Relaxed structures from a DFT study of interstitial Mg at the perfect screw dislocation in BN (F-43m)

They can include metastable forms and reference structures, such as a clean host or a free molecule. Learned potentials proposed many of the starting structures, and made any amorphous part.

The defect in the dipole's cell (B288MgN288), relaxed in r2SCAN:
577
Lattice="13.5706 -12.5353 1.2763 13.1723 12.5353 -1.2763 0 0 10.2107" pbc="T T T"
B 9.38 6.489 -0.507
N 9.384 8.039 -0.499
N 10.879 3.874 -0.366
N 12.352 5.964 -0.354
B 18.256 6.562 -0.412
B 10.867 8.563 -0.388
N 15.315 3.919 -0.271
B 12.356 4.404 -0.322
B 16.779 4.463 -0.313
N 16.782 6.024 -0.349
B 13.826 6.503 -0.323
N 13.824 8.065 -0.305
B 15.291 8.609 -0.29
N 10.871 10.118 -0.325
N 13.872 1.809 -0.159
B 15.325 2.354 -0.188
N 15.277 10.176 -0.217
B 12.32 10.66 -0.219
B 9.507 0.189 0.012
B 13.911 0.241 -0.021
B 25.038 0.19 -0.014
B 2.746 0.273 0.011
B 7.05 0.385 0.238
N 2.703 1.842 0.165
B 4.156 2.392 0.246
N 11.046 -2.408 0.26
N 8.153 -0.387 0.254
N 4.157 3.947 0.336
N 19.958 -2.329 0.431
B 5.637 4.472 0.449
N 9.57 -4.485 0.477
B 19.954 -3.904 0.486
B 8.084 -1.859 0.493
N 7.129 1.862 0.497
B 7.134 6.531 0.582
B 21.479 -1.891 0.734
B 21.893 2.415 0.731
N 21.953 3.965 0.654
B 6.571 -3.892 0.783
N 6.572 -2.332 0.824
B 8.648 2.326 0.783
N 8.64 3.887 0.75
B 10.13 4.401 0.849
N 10.125 5.96 0.819
N 18.997 6.051 0.829
N 5.085 -4.415 0.875
N 21.57 -0.312 0.931
N 20.421 1.932 0.891
B 18.98 4.506 0.872
B 11.608 6.482 0.893
B 16.04 6.536 0.944
N 11.61 8.039 0.907
N 13.104 3.889 0.99
N 17.517 3.955 0.96
B 14.572 4.43 0.991
N 14.569 5.993 0.958
N 16.038 8.099 0.96
B 13.08 8.579 0.972
N 13.073 10.144 1.043
B 3.56 -1.815 1.073
N 11.66 1.786 1.074
N 16.066 1.841 1.117
B 13.119 2.325 1.075
B 17.513 2.39 1.056
B 14.526 10.691 1.094
N 25.862 -0.305 1.201
N 3.505 -0.241 1.241
N 10.29 -0.326 1.346
N 14.659 -0.275 1.296
N 18.968 -0.238 1.251
B 0.552 0.238 1.265
B 11.717 0.215 1.265
B 4.926 0.319 1.323
B 16.095 0.271 1.251
B 14.704 -1.842 1.428
B 20.309 0.426 1.413
N 11.806 -10.753 1.536
B 13.298 -10.213 1.498
N 13.25 -2.385 1.471
N 17.679 -2.342 1.53
B 10.299 -1.883 1.534
B 19.133 -1.784 1.535
N 4.907 1.875 1.518
N 13.284 -8.644 1.576
B 14.763 -8.102 1.569
N 14.758 -6.539 1.593
B 16.237 -5.999 1.609
N 11.793 -4.481 1.619
N 16.23 -4.439 1.582
B 13.265 -3.945 1.555
B 17.707 -3.902 1.615
N 19.213 -6.511 1.744
B 11.794 -6.036 1.657
N 8.836 -2.417 1.716
B 24.204 2.308 1.656
B 6.366 2.408 1.699
B 10.286 -8.092 1.775
N 10.306 -6.551 1.752
N 20.71 -4.444 1.842
B 8.825 -3.943 1.797
N 6.387 3.942 1.772
N 22.664 1.832 1.858
B 7.884 4.434 1.937
N 7.885 5.989 1.926
B 7.31 -5.969 2
N 7.322 -4.426 1.985
B 22.212 -3.961 2.003
N 22.229 -2.417 2.044
B 22.461 0.232 2.029
B 21.22 4.504 1.976
B 9.378 6.491 2.044
N 9.383 8.043 2.049
N 19.725 4.009 2.111
B 18.256 6.567 2.147
B 4.339 -3.897 2.204
B 23.712 -1.882 2.223
B 5.792 -1.794 2.249
N 9.427 1.771 2.222
B 19.716 2.476 2.194
N 10.879 3.874 2.186
B 12.356 4.403 2.228
B 16.78 4.466 2.243
N 12.353 5.961 2.194
N 16.781 6.027 2.207
B 13.826 6.502 2.227
N 13.826 8.064 2.242
B 10.87 8.553 2.161
N 10.877 10.105 2.227
N 4.324 -2.328 2.277
N 18.261 1.883 2.333
B 10.895 2.306 2.273
N 15.314 3.92 2.284
B 15.293 8.609 2.261
N 15.281 10.177 2.333
B 12.333 10.655 2.332
N 13.872 1.81 2.397
B 15.325 2.355 2.369
N 1.316 -0.274 2.503
N 23.745 -0.334 2.458
N 5.702 -0.207 2.524
B 13.912 0.243 2.535
B 25.116 0.219 2.522
B 18.264 0.292 2.497
N 12.473 -0.301 2.584
N 16.836 -0.245 2.574
B 9.507 0.19 2.565
B 2.752 0.276 2.56
N 14.068 -10.723 2.711
B 15.526 -10.177 2.743
N 15.46 -2.359 2.746
B 12.502 -1.864 2.726
B 16.916 -1.813 2.734
N 2.711 1.845 2.715
N 15.512 -8.612 2.829
N 14.01 -4.461 2.841
B 15.482 -3.922 2.827
N 11.048 -2.404 2.814
N 8.154 -0.386 2.807
B 7.05 0.387 2.79
B 4.16 2.394 2.797
B 12.538 -8.123 2.893
B 16.984 -8.07 2.878
N 12.537 -6.559 2.907
N 16.984 -6.511 2.905
B 14.016 -6.023 2.872
N 18.468 -4.416 2.947
B 11.05 -3.955 2.908
N 4.159 3.949 2.888
N 11.044 -8.65 2.963
B 18.468 -5.98 2.973
N 9.571 -4.474 3.033
B 19.96 -3.888 3.036
N 19.972 -2.31 2.975
B 8.084 -1.856 3.047
N 7.129 1.863 3.049
B 5.638 4.473 3
B 9.561 -6.011 3.077
B 7.133 6.532 3.133
N 8.063 -6.495 3.22
B 20.402 0.466 3.159
B 21.977 2.422 3.17
N 21.989 3.963 3.172
B 6.571 -3.887 3.341
B 21.507 -1.834 3.25
N 21.677 -0.28 3.346
B 8.648 2.327 3.335
N 8.639 3.887 3.302
N 5.085 -4.411 3.432
N 6.571 -2.328 3.379
N 20.488 1.976 3.41
B 10.128 4.4 3.4
B 18.995 4.5 3.421
N 10.123 5.957 3.369
N 19 6.05 3.389
B 11.61 6.474 3.441
N 11.615 8.019 3.449
N 13.102 3.89 3.542
N 17.524 3.956 3.514
B 14.571 4.431 3.544
N 14.568 5.994 3.511
B 16.039 6.537 3.498
N 16.037 8.1 3.513
B 13.084 8.569 3.519
B 3.563 -1.813 3.625
N 11.66 1.787 3.627
B 13.118 2.326 3.629
B 17.53 2.392 3.596
N 13.084 10.132 3.587
B 14.535 10.687 3.643
N 16.075 1.843 3.67
N 25.889 -0.307 3.753
N 3.51 -0.24 3.791
N 19.081 -0.201 3.807
B 0.575 0.24 3.818
B 11.717 0.216 3.819
B 16.106 0.275 3.806
N 10.29 -0.325 3.9
N 14.665 -0.273 3.854
B 22.938 0.25 3.914
B 4.929 0.32 3.875
B 13.319 -10.201 4.038
N 13.253 -2.382 4.025
B 14.709 -1.839 3.982
N 11.859 -10.74 4.058
N 13.296 -8.635 4.124
B 14.768 -8.096 4.12
N 14.763 -6.533 4.144
N 16.236 -4.432 4.133
B 13.267 -3.943 4.109
N 17.698 -2.326 4.079
B 10.299 -1.881 4.088
B 19.171 -1.76 4.083
N 4.907 1.876 4.071
B 11.797 -6.032 4.209
B 16.24 -5.994 4.161
N 11.796 -4.477 4.172
B 17.716 -3.894 4.166
N 22.802 1.81 4.237
B 10.309 -8.098 4.307
N 10.315 -6.548 4.3
N 19.213 -6.51 4.295
N 8.836 -2.415 4.271
B 6.365 2.408 4.252
N 6.386 3.942 4.324
N 20.708 -4.445 4.391
B 8.825 -3.941 4.352
N 7.323 -4.425 4.543
B 7.883 4.433 4.489
B 21.242 4.465 4.508
N 7.883 5.986 4.478
B 7.317 -5.974 4.552
B 22.204 -3.955 4.55
N 22.22 -2.407 4.591
B 9.374 6.488 4.594
N 9.378 8.034 4.599
B 19.759 2.418 4.71
N 10.877 3.874 4.739
N 19.747 3.971 4.661
N 12.351 5.96 4.749
B 18.258 6.563 4.697
B 10.875 8.525 4.699
N 10.89 10.039 4.745
B 4.338 -3.896 4.759
N 4.323 -2.327 4.831
B 23.71 -1.926 4.767
B 5.791 -1.793 4.804
N 9.426 1.772 4.775
B 10.894 2.307 4.825
N 15.315 3.921 4.835
B 12.355 4.403 4.782
B 16.782 4.464 4.791
N 16.781 6.026 4.759
B 13.825 6.501 4.781
N 13.824 8.062 4.796
B 15.291 8.608 4.815
N 13.873 1.811 4.949
N 18.288 1.878 4.876
B 15.328 2.356 4.917
N 15.279 10.175 4.887
B 12.342 10.623 4.869
N 23.741 -0.363 4.952
B 18.325 0.322 5.015
N 1.335 -0.276 5.051
N 12.474 -0.3 5.137
N 5.701 -0.207 5.079
N 16.88 -0.24 5.12
B 9.506 0.19 5.118
B 13.915 0.244 5.088
B 25.158 0.199 5.065
B 2.761 0.275 5.112
N 14.088 -10.721 5.257
B 15.535 -10.175 5.293
N 15.47 -2.354 5.298
B 12.504 -1.864 5.278
B 16.934 -1.807 5.282
B 7.049 0.387 5.344
N 2.712 1.844 5.27
B 11.102 -10.209 5.424
N 15.516 -8.61 5.382
B 12.551 -8.115 5.442
B 16.985 -8.069 5.431
B 14.02 -6.019 5.424
N 14.015 -4.458 5.394
B 15.487 -3.918 5.379
N 11.048 -2.405 5.367
N 8.153 -0.385 5.361
B 4.159 2.393 5.352
N 4.158 3.947 5.442
N 11.076 -8.642 5.504
N 12.545 -6.554 5.459
N 16.984 -6.511 5.457
B 18.465 -5.983 5.525
N 18.464 -4.423 5.499
B 11.051 -3.958 5.461
N 19.957 -2.344 5.534
B 9.566 -6.024 5.625
N 9.572 -4.48 5.586
B 19.951 -3.902 5.586
B 8.084 -1.856 5.601
N 7.128 1.863 5.602
B 5.636 4.471 5.554
B 22.033 2.311 5.663
N 22.006 3.892 5.702
B 7.13 6.526 5.687
N 8.071 -6.517 5.768
B 21.461 -1.88 5.822
B 6.572 -3.89 5.893
N 6.571 -2.329 5.934
N 20.516 1.863 5.948
B 8.647 2.327 5.888
N 8.638 3.886 5.856
N 10.122 5.956 5.923
N 19.003 6.037 5.934
N 5.085 -4.413 5.986
N 21.553 -0.406 6.008
B 10.128 4.4 5.953
B 18.999 4.483 5.956
B 11.608 6.475 5.998
B 16.038 6.535 6.049
N 11.612 8.019 6.01
B 20.446 0.377 6.103
B 17.532 2.389 6.137
N 13.102 3.89 6.096
N 17.527 3.948 6.06
B 14.571 4.431 6.095
N 14.567 5.993 6.064
N 16.036 8.099 6.067
B 13.079 8.568 6.077
N 13.076 10.127 6.145
B 3.561 -1.814 6.18
B 22.974 0.067 6.206
N 11.659 1.787 6.18
N 16.08 1.841 6.216
B 13.119 2.326 6.18
B 14.526 10.684 6.2
N 25.933 -0.334 6.274
N 3.509 -0.241 6.348
B 16.118 0.275 6.349
N 14.673 -0.273 6.401
N 19.094 -0.216 6.397
B 0.593 0.231 6.363
B 11.716 0.215 6.371
B 4.927 0.319 6.431
B 14.713 -1.838 6.532
N 10.29 -0.326 6.452
N 11.901 -10.753 6.579
B 13.338 -10.207 6.582
N 13.255 -2.383 6.576
N 17.699 -2.332 6.637
B 10.299 -1.883 6.64
N 22.895 1.672 6.637
N 4.905 1.874 6.626
N 13.303 -8.638 6.677
B 14.77 -8.097 6.674
N 14.764 -6.534 6.698
B 16.24 -5.996 6.714
N 11.796 -4.482 6.724
N 16.235 -4.434 6.687
B 13.268 -3.944 6.66
B 17.714 -3.9 6.719
B 19.174 -1.798 6.657
B 10.318 -8.126 6.846
N 19.211 -6.515 6.849
B 11.798 -6.04 6.76
N 8.835 -2.419 6.823
B 6.364 2.407 6.806
N 10.315 -6.565 6.85
N 20.703 -4.457 6.947
B 8.825 -3.948 6.902
N 6.385 3.94 6.878
B 7.883 4.432 7.043
B 21.23 4.443 7.039
N 7.883 5.984 7.033
B 7.32 -5.989 7.094
N 7.324 -4.435 7.092
B 22.2 -3.97 7.111
N 22.215 -2.444 7.159
N 19.745 3.949 7.199
B 9.376 6.485 7.15
B 18.258 6.557 7.244
N 9.38 8.027 7.159
B 4.337 -3.898 7.311
B 23.724 -1.991 7.281
N 23.823 -0.562 7.268
N 9.426 1.771 7.328
B 19.723 2.415 7.26
N 10.878 3.874 7.292
B 12.355 4.404 7.336
B 16.782 4.461 7.34
N 12.351 5.962 7.305
N 16.782 6.022 7.31
B 13.824 6.502 7.335
B 10.871 8.536 7.269
N 10.881 10.06 7.324
N 4.322 -2.329 7.385
B 5.79 -1.795 7.356
N 18.275 1.87 7.424
B 10.894 2.306 7.378
N 15.316 3.919 7.386
N 13.822 8.063 7.353
B 15.289 8.608 7.369
N 15.276 10.174 7.442
B 12.325 10.631 7.441
N 13.873 1.81 7.499
B 15.328 2.354 7.467
N 1.322 -0.281 7.612
N 5.7 -0.208 7.633
B 25.16 0.075 7.555
B 13.915 0.242 7.637
B 18.293 0.315 7.587
N 12.474 -0.301 7.687
N 16.869 -0.244 7.671
B 9.506 0.189 7.67
B 2.751 0.272 7.671
N 14.078 -10.73 7.818
B 12.503 -1.866 7.829
B 16.928 -1.815 7.836
N 2.704 1.842 7.827
B 11.117 -10.256 7.92
B 15.528 -10.178 7.853
N 15.512 -8.614 7.937
N 14.013 -4.462 7.947
B 15.485 -3.921 7.932
N 11.047 -2.408 7.919
N 15.467 -2.357 7.851
N 8.152 -0.388 7.913
B 7.049 0.385 7.897
B 4.156 2.392 7.907
B 12.545 -8.13 7.993
B 16.983 -8.072 7.985
N 12.541 -6.564 8.012
N 16.983 -6.514 8.011
B 14.018 -6.024 7.976
B 11.049 -3.962 8.012
N 4.156 3.946 7.995
N 11.067 -8.669 8.053
B 18.465 -5.986 8.079
N 9.57 -4.489 8.136
N 18.464 -4.424 8.054
B 19.953 -3.906 8.141
N 19.956 -2.336 8.088
B 5.636 4.47 8.107
B 9.565 -6.036 8.169
B 8.084 -1.859 8.152
N 7.128 1.862 8.156
B 7.131 6.527 8.24
N 8.071 -6.538 8.309
Mg 23.162 0.72 8.286
N 21.968 3.924 8.271
B 6.572 -3.895 8.441
B 21.479 -1.868 8.392
B 8.647 2.326 8.441
N 8.639 3.886 8.409
N 5.085 -4.418 8.535
N 6.571 -2.333 8.484
N 20.427 1.893 8.547
B 10.129 4.4 8.507
B 18.99 4.483 8.516
N 10.124 5.956 8.479
N 19.002 6.033 8.482
B 21.784 2.499 8.56
N 13.103 3.89 8.648
N 17.523 3.946 8.612
B 14.571 4.43 8.648
N 14.568 5.993 8.617
B 11.608 6.479 8.555
B 16.039 6.534 8.601
N 11.61 8.03 8.571
N 16.036 8.098 8.618
B 13.079 8.573 8.634
B 3.558 -1.815 8.733
N 21.51 -0.36 8.71
B 20.354 0.395 8.735
N 11.66 1.786 8.732
B 13.119 2.325 8.732
B 17.52 2.387 8.701
N 13.073 10.134 8.706
N 25.874 -0.343 8.849
N 16.072 1.839 8.768
B 14.522 10.686 8.755
N 14.664 -0.275 8.95
N 3.505 -0.242 8.902
B 0.55 0.222 8.928
B 11.716 0.214 8.922
B 16.104 0.271 8.906
N 10.29 -0.327 9.004
N 19.045 -0.213 8.952
B 4.925 0.318 8.984
N 11.826 -10.798 9.142
N 13.251 -2.385 9.128
B 14.707 -1.842 9.084
B 13.298 -10.231 9.154
N 13.282 -8.653 9.235
B 14.762 -8.106 9.227
N 16.232 -4.437 9.24
B 13.265 -3.947 9.212
N 17.693 -2.335 9.192
B 10.298 -1.885 9.192
B 19.163 -1.8 9.213
N 4.905 1.874 9.178
N 14.759 -6.541 9.251
B 11.795 -6.043 9.31
B 16.237 -6 9.267
N 11.793 -4.486 9.276
B 17.711 -3.903 9.274
B 10.313 -8.13 9.396
N 10.308 -6.574 9.401
N 19.211 -6.514 9.402
N 8.835 -2.422 9.374
B 6.365 2.407 9.358
N 6.386 3.941 9.431
N 20.705 -4.452 9.502
B 8.825 -3.95 9.452
B 7.315 -5.99 9.644
N 7.324 -4.439 9.639
N 22.616 1.93 9.615
B 7.884 4.433 9.596
N 7.885 5.988 9.586
B 22.208 -3.972 9.663
N 22.218 -2.436 9.713
B 21.194 4.497 9.663
B 23.706 -1.91 9.834
N 19.722 3.973 9.77
B 4.338 -3.899 9.861
N 4.322 -2.33 9.936
B 5.791 -1.796 9.907
N 23.7 -0.404 9.948
N 9.427 1.771 9.88
B 10.895 2.306 9.931
B 19.665 2.428 9.896
B 22.317 0.02 9.961
N 18.244 1.872 9.994
N 1.31 -0.279 10.166
N 12.472 -0.302 10.24
N 5.7 -0.208 10.184
N 16.838 -0.247 10.22
B 18.267 0.294 10.172
N 14.054 -10.736 10.377
B 15.518 -10.182 10.405
N 15.458 -2.361 10.402
B 12.501 -1.866 10.382
B 16.913 -1.817 10.39
N 15.507 -8.617 10.489
B 16.981 -8.073 10.537
B 14.016 -6.024 10.529
N 14.01 -4.463 10.499
B 15.481 -3.924 10.485
N 11.047 -8.634 10.629
B 12.546 -8.119 10.55
N 12.537 -6.561 10.565
N 16.981 -6.515 10.564
B 18.465 -5.985 10.632
N 18.464 -4.424 10.607
B 11.049 -3.961 10.564
B 11.023 -10.14 10.672
B 9.562 -6.028 10.728
N 8.061 -6.514 10.873
